First-principles data

## beta-Si3N4, H_{N} defect, Wyckoff 2c N site on the threefold axis, charge state -2, H displaced off the site like an interstitial next to a vacancy, without free-carrier scattering, defect density 1×10^20 cm^-3
r²SCAN + T-matrix and Boltzmann transport results
remark: this method missed its lab check on dopants that give free carriers; the defect's scattering is probably a little low; this method makes the pure crystal's conductivity far too high
phonon thermal conductivity normal to the c-axis at 300 K: 75.3 W m-1 K-1
lattice contribution to the thermal conductivity in the c direction at 300 K: 143 W m-1 K-1

## reaction Rh(CH2CHCHCH2)(Cp)* + O* → Rh(CH2CHCHCH2)* + cyclo[CH(O)CHCHCHCH]* on Rh(100)
harmonic transition-state theory on optB88-vdW//rev-vdW-DF2 results
remark: the same calculation in rev-vdW-DF2 missed its lab check on barriers; only an estimate, as no saddle converged
log10 kb (s⁻¹ per site, unit coverages) at 300 °C: 1.0

## monoclinic HfO2 [P21/c], Si on Hf's site next to W on Hf's site, charge -1, spin 1/2, about C1 symmetry, nucleus: O with 2 Hf at 2.03 to 2.09 Å and 1 W at 2.09 Å, 2.09 Å from the atom with the most spin
DD-PBE0 on HSE06 geometries results
remark: may be spin-contaminated
¹⁷O hyperfine coupling (Axx + Ayy + Azz)/3: 4.43 MHz
A_dip(¹⁷O) (A∥ = A_iso + 2A_dip): -5.27 MHz
¹⁷O quadrupolar coupling constant CQ: -2.36 MHz
spin-up minus spin-down electron count in the atom's Voronoi cell: 0.079 electrons

## inward diffusion of F at the Ni-terminated δ-Ni2Si(100) surface, axes b < a < c, 1.9 F atoms/nm², from its most stable site on the surface to that up to 2.15 Å deep
rev-vdW-DF2 results
remark: not checked against measurements; the saddle leads to a state with a displaced host atom
effective barrier for the overall process, ZPE not included: 3.69 eV

## 4H-SiC, S_{C}–C_{Si} pair, 4H polytype, charge 0, on the C site with 4 Si at 1.88 to 1.90 Å and the Si site with 4 C at 1.88 to 1.89 Å, atom: S with 3 Si at 2.13 to 2.14 Å and 1 C at 2.65 Å, part of the defect
r2SCAN results
QTAIM atomic charge of S in the ground state: -1.49 e

## InGaZnO4 in the amorphous state, O vacancy with one H 2.7 Å away (charge 0; as H on metal; the missing O was bonded to 1 In, 1 Ga and 1 Zn; the metals nearest to the vacant site are In at 2.0 Å, Zn at 2.1 Å, Zn at 2.3 Å, Zn at 3.1 Å and In at 3.2 Å)
r2SCAN results
remark: not checked against measurements; a learned potential made the glass; the structure isn't a minimum in HSE06; it may ionize in a larger cell; this form is never the stable one in HSE06
rms width of the whole ESR spectrum from In, Ga and H hyperfine coupling: 476.9 mT
rms width of the whole ESR spectrum from In, Ga and H hyperfine coupling with the dominant nucleus omitted: 41.8 mT
effective fraction of the ~170-atom cell over which the spin is delocalised (participation ratio): 0.049

## gas-phase dissociation Si(NMe2)2(OH) → Si(NMe2)(OH) + NMe2
CCSD(T)//ωB97X-D3(BJ) results
remark: not checked against measurements
BDE at 0 K: 1.88 eV

## h-BN [P63/mmc, #194], N_{B}–B_{N} pair, at the measured lattice, charge +1, spin 1/2, about Cs symmetry, nucleus: B with 2 N at 1.38 to 1.41 Å and 1 B at 1.69 Å, 2.41 Å from the atom with the most spin
HSE06 results
remark: in a test radical the isotropic part was over 25% off the all-electron value
¹¹B Fermi contact term A_iso: -8.43 MHz
b(¹¹B) (A∥ = a + 2b): -1.81 MHz

## clean GaSb (110), reaction Te (adatom) + Sb (top layer) → Te (top layer) + Sb (adatom) (an adatom's exchange into the top layer), cell cross-section 1.58 nm² parallel to the surface
r²SCAN+rVV10 results
zero-point correction to the activation barrier: -0.01 eV

## amorphous In-Ga-Zn oxide (In:Ga:Zn = 10:1:1), 12 O atoms (those within 4 Å of the defect) at an O vacancy holding one H (charge -1; as H on metal; the missing O was bonded to 3 In and 1 Zn; nearest metals In at 2.1 Å, In at 2.1 Å, Zn at 2.2 Å, In at 2.6 Å and Zn at 3.7 Å)
r2SCAN results
remark: not checked against measurements; a learned potential made the glass; it may ionize in a larger cell; metals trap two of the electrons, and in HSE06 such forms are almost never as stable as charge +1; without the cell's charged background, about 0.2 eV higher per unit of positive charge
average initial-state O 1s core-level binding energy shift relative to the same atoms in the defect-free structure: -0.16 eV

## O vacancy plus added NH near the interface between amorphous ZrO2 and the amorphous Al2O3 beneath it, at a depth of 0.1 Å in amorphous Al2O3 from interface 1
TASK results
remark: one site in one model; shallow levels aren't counted
preferred charge state for a Fermi level at the valence band top of amorphous ZrO2: 2 e
stable charge state at the CBM of amorphous ZrO2: 0.00 e

## Si-doped GaP (F-43m, 6.25% of P sites substituted, 1.5×10²¹ cm⁻³), periodically doped with neutral impurities, r2SCAN cell parameters from before doping, excluding SOC
HSE06 on r²SCAN geometries results
remark: this method missed its lab check; the mass is rough, as the band is strongly mixed
m*_opt (holes): 0.460 m₀
bare plasma energy: 2.15 eV

## AlMe2(OiPr) adsorbed on Si(111), with one Cl on each top Si atom, 0.87 intact molecules per nm²
rev-vdW-DF2//r²SCAN+rVV10 results
remark: not checked against measurements; counts from the monomer, though the vapour can be largely dimers; at best metastable, as a reacted form is lower in r2SCAN+rVV10
E_slab+ads − E_slab − E_ads,free: -0.44 eV

## polar orthorhombic (Pca21) Hf0.75Zr0.25O2 with Ti on 6.25% of the cation sites, σ = 0, one Hf23Zr7Ti2O64 SQS supercell, coherent polarization reversal with polar/spacer layer exchange
r2SCAN results
remark: the same calculation in r2SCAN+rVV10 missed its lab check; another path to the same state is lower; real films switch at far lower fields
forward-switching intrinsic Ec, from the steepest gradient of the energy–polarization path: 14.1 MV/cm
backward-switching intrinsic Ec, from the steepest gradient of the energy–polarization path: 13.1 MV/cm

## HfN [Fm-3m, #225], Rh diffusion by exchange with a vacancy, substituting for N, as a complex with a vacant N site
r2SCAN results
Bader charge on Rh in the most stable configuration: -1.92 e
magnetic moment of Rh in the lowest-energy state: 0 μB
ground-state relaxation volume: 14.9 Å^3
closest Rh-Hf contact in the lowest-energy structure: 2.44 angstrom

## hydroxylated TiO2 (anatase) (001), terminal OH density 4.7/nm², band of the bend of OH bonded to Ti (mixed with the torsion of OH bonded to Ti; the highest in wavenumber of 4 such; 2 modes per cell), cell covering 1.3 square nanometres
PBEsol results
remark: not checked against measurements; the real surface's full reconstruction is left out
infrared intensity per cell for polarization perpendicular to the surface: 67 km/mol

## (100) 180° domain wall in orthorhombic Pca21 Hf0.5Zr0.5O2, with the tetragonal pattern kept and the polar layers shifted by half a cell, cations ordered in planes that alternate along c, at -2% biaxial strain across the polar axis
LDA on r²SCAN+rVV10 geometries results
remark: not checked against measurements; no true barrier, as the top lies below an end in this method
areal energy barrier for the whole domain wall to move by one step, oxygen not leaving its cation tetrahedron: -2.0 mJ/m²

## ZnO, Pb_{Zn} defect, charge +1, spin 1/2, about C3v symmetry, nucleus: Zn with 4 O at 1.94 to 2.00 Å, 3.34 Å from the atom with the most spin, mean of 6 alike
PBEsol on HSE06 geometries results
quadrupole coupling constant of ⁶⁷Zn: 9.14 MHz
spin-up minus spin-down electron count in the atom's Voronoi cell: 0.003 electrons

## a-InGaO (In:Ga = 1:5), Ga atom (neighbours O at 1.84, 1.85, 1.87 and 1.89 Å; nearest metal Ga at 3.17 Å; 3.3 Å from the defect) at interstitial H (charge +1; as a hydroxyl; nearest metals Ga at 2.4 Å, Ga at 2.5 Å, Ga at 2.6 Å, Ga at 2.8 Å and Ga at 3.1 Å)
r²SCAN ΔSCF results
remark: not checked against measurements; a learned potential made the glass; includes a lasting rearrangement of the glass; without the cell's charged background, about 0.2 eV higher per unit of positive charge
Ga 2p core-level binding energy shift relative to the Ga average in the defect-free film: 0.05 eV

## aqueous cleavage of the Si-O bond of Si(OSi(OH)3)F2-OSi(OH)3 (a cluster model of SiO2) by acid hydrolysis with H3O⁺, with 3 extra explicit water molecules and 1 M etchant, via an associative route other than the lowest route identified
ωB97M-V/C-PCM//B3LYP-D4 results
remark: this method missed its lab check; probably too high, as the hydronium must stay beside the bond
Gibbs energy of activation at 25 °C taken as the largest increase from the reactants or any preceding minimum: 94.4 kJ/mol

## Re [P63/mmc, #194], free-standing [10-10] NW (diameter 1.05 nm), 28 atoms/cell
PBEsol on rescaled r²SCAN geometries results
remark: this method missed its lab check on elements' work functions
Φ: 4.54 eV

## Ga2O3 in the amorphous state, Ga atom (bonded to 5 O; to 4 O without the defect; 2.59 Å from the defect) at interstitial H (charge -1; as a hydroxyl; nearest metals Ga at 2.4 Å, Ga at 2.6 Å, Ga at 2.6 Å, Ga at 2.7 Å and Ga at 2.8 Å)
r2SCAN results
remark: not checked against measurements; a learned potential made the glass; metals trap two of the electrons; includes a lasting rearrangement of the glass; without the cell's charged background, about 0.2 eV higher per unit of positive charge; with the core hole its sign may differ
ΔEB(Ga 1s, initial state) with respect to the pristine-film Ga average: -0.36 eV
change in the atom's initial-state Ga 1s binding energy on introducing the defect: -0.31 eV

## B at the bcc W Σ11 (113)[1-10] symmetric tilt boundary, 1 solute atom per 1.00 nm²
PBEsol results
remark: the same calculation in r2SCAN missed its lab check
energy change on moving the solute from an interstitial site in bulk W to the most stable segregation site: -4.43 eV

## A-La2O3, Ge_{La} defect, N↑ − N↓ equivalent to 0 μB at q = +1 and 1 μB at q = 0
HISS results
remark: one charge is never the lowest (negative U); the carrier changes its orbital on the way; the host also self-traps holes; from an extrapolated curve; such barriers missed their lab check, and real ones can be far lower
Eb (Marcus), hole capture, q = 0: 0.84 eV

## hydroxylated bixbyite In2O3(111), with 3.4 bridging OH per nm², C atom (in CHO2; bonded to H and 2 O) of reacted HCOOH (split into CHO2 (on In) and H (on O)), coverage 0.56 per nm²
r²SCAN ΔSCF on r²SCAN+rVV10 geometries results
remark: not checked against measurements; other products may be lower
initial-state C 1s binding-energy shift referenced to C with one H and 2 O neighbors in gas-phase HCOOH: -0.43 eV

## hydroxylated α-cristobalite SiO2(101) with 4.9 single silanols per nm², reaction O-SiMe3* + Zr(NMe2)4 → O-Zr(NMe2)3* + SiMe3(NMe2) (inhibitor's displacement; following O-H* + SiMe3(NMe2) → O-SiMe3* + HNMe2; the grafted Si is bonded to one O of the surface), cell cross-section 1.63 nm² parallel to the surface
RPBE//r²SCAN+rVV10 results
remark: not checked against measurements; a barrierless path may exist; the saddle may be that of another motion
forward reaction barrier from the adsorbed state: 2.95 eV
ETS relative to separated reactants: 3.45 eV

## breaking of the Ti-O bond by H3PO4(aq) in titanium silicate modeled as the cluster Ti(OH)3-OSi(OH)3, 1 M etchant, 3 more waters treated explicitly, bond from the metal to the incoming group forms first
ωB97M-V/SMD//B3LYP-D4 results
remark: this method missed its lab check; includes the metal's uptake of water; the metal may hold too few waters; forms with a further bridge, which can be much lower, were left out
Gibbs free energy of the reactant complex relative to the separated reactants at 25 °C: -18.3 kJ/mol
free energy of intermediate 1 (bond not yet cleaved, new ligand other than water bound to the metal) at 25 °C with respect to the separated reactants: -39.7 kJ/mol
ΔG of TS2 vs. separated reactants (Ti–O formation, 25 °C): -3.0 kJ/mol
ΔG(IM2) relative to isolated reactants (bond unbroken, new metal-bound group other than H₂O, T = 25 °C): -37.5 kJ/mol
free energy of the third activated complex (H transfer) relative to the sum of the individual reactant free energies at 25 °C: -7.9 kJ/mol

## prereactive complex in the gas-phase abstraction reaction of Nb(CH3)3Cl2 with OH forming Nb(CH2)(CH3)2Cl2 and H2O, spin multiplicity 2
PBE0-D3(BJ)//ωB97X-D3(BJ) results
remark: not checked against measurements
H(298 K) − ΣH(free reactants, 298 K): -58.2 kJ/mol

## 2H-MoTe2 [P63/mmc], interstitial H
r²SCAN+rVV10 with HSE06 band edges results
remark: such peaks were too low in GaN
luminescence band maximum for radiative capture of a hole by the defect with charge 0: 0.68 eV

## InAl3P4 [P-43m], Zn on Al's site, an ordered alloy, in the growth that favours it most, with chemical potentials relative to the elements of -0.2 eV for Zn and -1.1 eV for Al
r²SCAN with HSE06 band edges results
remark: not checked against measurements
energy of formation for net charge +1 with the electron chemical potential at the VBM: 0.97 eV
energy of formation for net charge 0 with the electron chemical potential at the VBM: 1.15 eV
energy of formation for net charge -1 with the electron chemical potential at the VBM: 1.36 eV
defect formation energy at mid-gap: 0.16 eV

## MoC [P-6m2, #187], Hf diffusion by exchange with a vacancy, at a Mo lattice site with a paired Mo vacancy, rich limits bounded by the pure elements or by spontaneously forming vacancies, no competing compounds included
RPBE on r²SCAN geometries results
remark: the same calculation in r2SCAN missed its lab check; diffusion in real samples may be far faster
Ea for diffusion, equilibrium cv, Mo-rich: 8.10 eV
Ea for diffusion, equilibrium cv, C-rich: 7.73 eV

## O ingress at the Al-terminated (100) face of NiAl, O areal density 1.5 nm⁻², initial state: most stable surface site, final state: most stable subsurface site no deeper than 2.15 Å
rev-vdW-DF2 results
remark: not checked against measurements; run without spin, though it may be magnetic
effective barrier for the overall process, ZPE not included: 3.14 eV
shift in activation energy due to zero-point vibrations: -0.03 eV
ν0(300 °C): 5e+12 s⁻¹